Calculated properties

compound & symmetry & system & functional & remark & result \\
\hline
OH-terminated α-cristobalite SiO$_2$(101) with 4.9 OH nm⁻² as single silanols & - & reaction O-B(OMe)2* + H2O → O-B(OH)(OMe)* + MeOH (co-reactant's ligand exchange; following O-H* + B(OMe)3 → O-B(OMe)2* + MeOH; the grafted B is bonded to one O of the surface), A$_{cell}$ = 1.63 nm² & HSE06-D3(BJ)//r²SCAN+rVV10 with a ωB97M-V cluster correction & r2SCAN+rVV10 missed its lab check on barriers; a higher saddle may lie on the way & E$_a$ (from the adsorbed state) 1.02 eV; relative energy of the TS (separated reactants = 0) 0.27 eV; reverse barrier from the adsorbed products 0.68 eV; overall activation energy (maximum energy increase from any state to any later state, including desorption) 1.09 eV \\
3-layer stack of MoSi2N4 in AbBcBbA BcCaCcB AbBcBbA stacking & - & site letters run upward through the stack, cations lowercase and anions uppercase & rev-vdW-DF2 & not checked against measurements; this method probably binds layers somewhat too strongly & interlayer adhesion energy per interface 22.91 meV/Å² \\
aqueous cleavage of the Si-P bond of Si(OH)3-PH2 (a cluster model of phosphorus-doped silicon) by F⁻ & - & associative pathway, 3 additional explicit waters, etchant concentration 1 mol/L & DLPNO-CCSD(T)/CBS//B3LYP-D4 plus ωB97M-V/SMD solvation & this method missed its lab check & Gibbs free energy barrier at 25 °C (largest rise from the reactants or any preceding minimum) 38.5 kJ mol⁻¹; log10 of the Eyring rate constant per bond (s⁻¹) at 25 °C and 1 M etchant 6.1 \\
Si(111) with hydrogen termination & - & reaction SnCl2(g) + H* → SnHCl2* (insertion in a surface bond) at a surface Si atom, A$_{cell}$ = 1.15 nm² & HSE06-D3(BJ)//r²SCAN+rVV10 with a CCSD(T) cluster correction & not checked against measurements & E$_a$ (from the adsorbed state) 1.55 eV; relative energy of the TS (separated reactants = 0) 1.01 eV; activation energy of the backward reaction 1.54 eV; largest energy rise from any state to any later state along the reaction coordinate 1.55 eV \\
hydrogen-terminated (100) surface of Si$_{0.5}$Ge$_{0.5}$ (2×1 reconstruction, one H per dimer atom) & - & reaction Si-H* + ZrCp(NMe2)3 → Si-Zr(C5H5)(NMe2)2* + HNMe2 (ligand exchange on a hydrogen-ended surface), in-plane supercell area 1.22 nm² & transition-state theory on HSE06-D3(BJ)//r²SCAN+rVV10 & not checked against measurements; a lower path may exist; one random arrangement of the alloy & lg(k/s⁻¹), adsorbed state → TS, at 100 °C 6.0; lg(k/s⁻¹), adsorbed state → TS, at 200 °C 7.4; lg(k/s⁻¹), adsorbed state → TS, at 300 °C 8.3; lg(k/s⁻¹), adsorbed state → TS, at 400 °C 8.9 \\
N at a subsurface interstitial site of the C54-phase TiSi$_2$(131) surface terminated by both Si and Ti & - & axes chosen so that a < b < c, 1.4 nitrogen atoms per square nanometre, most stable site down to 2.15 Å below the surface & rev-vdW-DF2 & - & largest shift in a host atom's position 0.93 angstrom; host-lattice strain energy 1.22 eV \\
Cl loss from adsorbed CoCl$_2$ to give CoCl* and Cl* on the Co/Si termination of CoSi(100) in the presence of preadsorbed Si (13.7 atoms nm⁻²) & - & slab cell with a surface area of 1.17 nm² & r²SCAN+rVV10//rev-vdW-DF2 & the same calculation in rev-vdW-DF2 missed its lab check on clean surfaces' barriers; it may split as it lands; the saddle has no imaginary mode on a rigid slab; the slab's lower magnetic state isn't used & activation barrier relative to the adsorbed reactant 0.20 eV \\
β-gallium(III) oxide & - & complex formed by Li substituting for Ga and Fe substituting for Ga, charge +1, spin 3, on the Ga site with 4 O at a mean 1.84 Å and the Ga site with 6 O at a mean 2.00 Å, about C1 symmetry, nucleus: Ga with 4 O at 1.82 to 1.90 Å, 5.42 Å from the atom with the most spin & r²SCAN on HSE06 geometries & the isotropic part lacks core polarization; in a test radical the isotropic part was over 25% off the all-electron value & ⁶⁹Ga isotropic hyperfine coupling -13.7 MHz; b(⁶⁹Ga) (axial hf term, A∥ = a + 2b) 0.22 MHz \\
Zr (zirconium) & P6$_3$/mmc, no. 194 & ruthenium on the zirconium site at the prism-plane a-type edge dislocation, Burgers vector b = 1/3⟨11-20⟩, dislocation line ∥ [0001], glide plane (1$\bar{1}$00), defect spacing along the line 10.2 Å & PBEsol & - & distance between Ru and its closest neighboring atom at the core 2.56 angstrom; Löwdin Q(Ru), core site 0.04 e; separation between the most favourable binding site and the centre of the dislocation core 1.6 angstrom; excess Voronoi volume of the lowest-energy site, evaluated in the undecorated dislocation core -4.2 % \\
Ru(Me-amd)2(CO)2 adsorbed on Ru(10-15) precovered with 23.6 B per nm² & - & 1.69 nm² cell, Me-amd: N,N'-dimethylacetamidinate & rev-vdW-DF2 & the search may have missed a lower arrangement of the layer & d$_{max}$(Ru-C) within the adsorbate 1.90 angstrom; d$_{max}$(C-O) within the adsorbate 1.33 angstrom \\
amorphous In-Ga-Zn oxide (In:Ga:Zn = 3:2:1) & - & O atom (bonded to 4 In; 3.58 Å from the defect) at interstitial H (charge +1; as a hydroxyl; nearest metals Zn at 2.4 Å, In at 2.5 Å, Zn at 2.5 Å, Ga at 2.6 Å and Zn at 2.7 Å) & HSE06 on r²SCAN geometries & such values missed their lab check; a learned potential made the glass; the sign means little, as η is near 1 & ¹⁷O QCC (C_Q) 2.47 MHz \\
luzonite Ga3AlAs4 & P-43m & C on As's site, an ordered alloy, with the pure elements as reservoirs & HSE06 & not checked against measurements & formation energy ΔE$_f$ with the Fermi level at the center of the bandgap 2.34 eV; most stable charge state with the Fermi level at midgap -1 e; defect formation energy ΔH$_D$,q (q = -1, E$_F$ = E$_V$) 3.18 eV \\